Computed values

crystal	system	theory	remark	result
amorphous indium-zinc oxide (5:1 In:Zn)	In atom (with a share of the trapped electrons; neighbours O at 2.13, 2.23 and 2.39 Å; nearest metal In at 2.99 Å; 3.69 Å from the defect) at interstitial H (charge -1; as a hydroxyl; nearest metals Zn at 2.1 Å, In at 2.5 Å, In at 2.5 Å, In at 2.6 Å and In at 3.2 Å)	LAK on r2SCAN geometries	such values missed their lab check, which had only other elements; a learned potential made the glass; it may ionize in a larger cell; metals trap two of the electrons, and in HSE06 such forms are almost never as stable as charge +1	¹¹⁵In quadrupolar coupling constant C_Q 299 MHz; EFG tensor asymmetry 0.67
a-In–Ga–Zn–O with cation ratio In:Ga:Zn = 2:1:2	In atom (bonded to 5 O; to 6 O without the defect; 2.60 Å from the defect) at an O vacancy holding two H (charge +2; as one H on metal and a hydroxyl; the missing O was bonded to 2 In, 1 Ga and 1 Zn; nearest metals Zn at 1.9 Å, In at 2.2 Å, Ga at 2.4 Å, In at 2.6 Å and Zn at 3.2 Å)	HSE06 on r2SCAN geometries	such values missed their lab check, which had only other elements; a learned potential made the glass	¹¹⁵In quadrupolar coupling constant C_Q -192 MHz
a-In–Ga–Zn–O with cation ratio In:Ga:Zn = 2:2:1	In atom (bonded to 5 O at 2.10 to 2.26 Å), defect-free, quenched sample 8	r2SCAN	such values missed their lab check, which had only other elements; a learned potential made the glass	¹¹⁵In quadrupolar coupling constant C_Q 194 MHz; EFG tensor asymmetry 0.61
InGaZnO4 (amorphous)	In atom (bonded to 5 O at 2.10 to 2.20 Å), defect-free, quenched sample 1	r2SCAN with semicore states	such values missed their lab check, which had only other elements; a learned potential made the glass; the sign means little, as η is near 1	¹¹⁵In quadrupolar coupling constant C_Q -175 MHz